Calculated properties

KSr2Ni3N3 (space group Pmmm, no. 47) by r2SCAN meta-GGA → smallest principal plasma frequency 0.65 eV, largest principal value of the plasma frequency tensor 7.77 eV, RMS Fermi velocity vF,rms 6.25 10⁵ m/s, product of bulk resistivity and electron mean free path 14.8 10⁻¹⁶ Ω m², resistivity × electron MFP, best axis 5.1 10⁻¹⁶ Ω m², ρλ along the worst axis 715.3 10⁻¹⁶ Ω m²
CaAg2Si2 (space group I4/mmm) by r2SCAN meta-GGA → magnetic moment per atom 0.00 Bohr magnetons per atom
Ag2HF3 (space group P-1, no. 2) by r2SCAN meta-GGA → ρ_calc 6.02 g/cc, signed distance to the hull of all other phases (positive above) 34 meV per atom, atomisation energy per atom 3.10 eV atom⁻¹
Ba2PdTiO6 (space group Fm-3m) by r2SCAN+rVV10 → formation energy per atom -2.58 eV atom⁻¹
Li3Ni4BeAl6 (space group R-3m, no. 166) by r2SCAN meta-GGA → formation energy per atom -0.45 eV atom⁻¹
Tl2CdSiTe4 (space group I-42m, no. 121) by r2SCAN+rVV10 → wavenumber of the softest optical phonon 26 1/cm, maximum zone-center phonon frequency with LO-TO splitting 347 1/cm
YSb3 (space group Pm-3m, no. 221) by r2SCAN, from the optical spectrum → conduction-electron plasma energy 7.64 eV
CaAgI3 (space group R-3c) by r2SCAN+rVV10 → formation energy per atom -1.16 eV atom⁻¹
KBaPS4 (space group Pnma, no. 62) by r2SCAN+rVV10 with independent particles and HSE06's gap → optical absorption coefficient α at 589 nm 0.00 per μm
MnS (space group P63/mmc) by r2SCAN meta-GGA → formation energy per atom -1.09 eV atom⁻¹; vs measured: MnS (alabandite, Fm-3m): formation enthalpy = -1.06 eV/atom (298 K)
cotunnite-type strontium dihydride (space group Pnma, no. 62) by r2SCAN+rVV10 → ρ_calc 3.39 g/cc, signed distance to the hull of all other phases (positive above) -594 meV per atom, atomisation energy per atom 2.89 eV atom⁻¹; vs measured: density = 3.27 g/cm³ (distorted PbCl2 type), cohesive energy = 2.69 eV per atom
LuIn8P9S36 (space group I-4, no. 82) by r2SCAN+rVV10, for one domain at 0 K → magnitude of d33 along [001] 0.0 pC/N